compound, symmetry, case, functional, remark, result
Zn6SSe3Te2, #156, at 3 GPa, GLLB-SC, -, hole mass (harmonic mean over directions) 0.280 m_e
Pb2ZrNbO6, P4/mmm, started as P4/mmm, GGA-PBE, doubtful: it includes the strain energy of another functional's geometry, formation energy -2.20 eV/atom
ordered SnS0.5Se0.5, #166, -, DFT-LDA, doubtful: it includes the strain energy of another functional's geometry, formation energy -0.47 eV/atom
MgBaTe2O7, #40, -3% uniaxial strain along [100], HSE06@PBE, -, computed smallest direct gap 3.885 eV